Calculated properties

HSE06 at r²SCAN's lattice gives N on O's site next to interstitial H in monoclinic HfO2 (P21/c) (charge +2, at a 3-fold site of O, C1 symmetry, local vibrational mode: the 3rd highest of 3, mainly a stretch of O-N) (remark: its lab check passed, but had no case like this) a ν_harm of 945 1/cm.
PBEsol ΔSCF on r²SCAN geometries gives a Ge-site vacancy (V_Ge) in tetragonal germanium dioxide (charge -4, atom: O with 2 Ge at 1.75 to 1.76 Å, 2.0 Å from the defect) (remark: such values missed their lab check) an O 1s core-level shift relative to the perfect crystal of -2.79 eV.